DFT results

Q: What does HSE12s give for the (010) surface of Zr8N2O in C2/m (11.5 Å film) (remark: doubtful: it includes the strain energy of another functional's geometry)?
A: The surface energy is 2.24 J m⁻².

Task: estimate the LDA result for the (0 1 0) KO₄Pt₂Rb surface in Amm2, orthorhombic (11.8 Å film) (remark: doubtful: it includes the strain energy of another functional's geometry).
Answer: surface energy 0.32 J m⁻²

Task: estimate the PBEsol result for the (112̄0) BiMgO₃ surface in R3̄, rhombohedral (11.1 Å film).
Answer: surface energy 0.88 J m⁻²

Task: estimate the WC result for the (1 0 1) B₂C₂Y surface in I4/mcm, tetragonal (6.4 Å film) (remark: doubtful: it includes the strain energy of another functional's geometry).
Answer: surface energy 2.09 J m⁻²

Task: estimate the r2SCAN+rVV10 result for the (1 0 1) Br₂Cl₄K₂Mn surface in I4/mmm, tetragonal (22.6 Å film) (remark: doubtful: it includes the strain energy of another functional's geometry).
Answer: surface energy 0.17 J m⁻²

Q: What does vdW-DF3-opt1 give for the (112̄0) GeRhTi surface in P6₃/mmc, hexagonal (8.6 Å film) (remark: doubtful: it includes the strain energy of another functional's geometry)?
A: The surface energy is 1.97 J m⁻².

Q: What does CHGNet 0.3.0 (machine-learned potential) give for the (10-10) surface of Co2Pd in P-62m (15.5 Å film)?
A: The surface energy is 1.23 J m⁻².

Task: estimate the OFR2 result for the (101̄0) F₆Na₂Th surface in P321, trigonal (20.7 Å film) (remark: doubtful: it includes the strain energy of another functional's geometry).
Answer: surface energy 0.33 J m⁻²

Task: estimate the r2SCAN+rVV10 result for the (1 0 0) PbSe₅Sr₄ surface in I4/m, tetragonal (14.7 Å film).
Answer: surface energy 0.63 J m⁻²

Task: estimate the HSE06 result for the (010) surface of VS in Pnma (9.5 Å film) (remark: doubtful: it includes the strain energy of another functional's geometry).
Answer: surface energy 1.18 J m⁻²

Q: What does r2SCAN+rVV10 give for the (101̄0) β-CoHO₂ surface (8.2 Å film)?
A: The surface energy is 3.03 J m⁻².

Q: What does r2SCAN give for the (101) surface of Ta5W4Zn in P4/mmm (12.7 Å film)?
A: The surface energy is 3.41 J m⁻².